Simulation summary

| Crystal | Space group | Case | Theory | Remark | Result |
|---|---|---|---|---|---|
| hexagonal LaAgPb | #186 | (112̄0) face, 7.3 Å film | r²SCAN | - | mean nearest-neighbour (NN) spacing 3.015 Å; separation of the film's two opposite outermost atomic planes 5.401 Å; shortest nearest-neighbor distance 2.906 Å |
| L12 VCo₃ | - | Fe substitutional on vanadium, 1 in 8 | BLYP | doubtful: it includes the strain energy of another functional's geometry | substitutional energy 0.30 eV |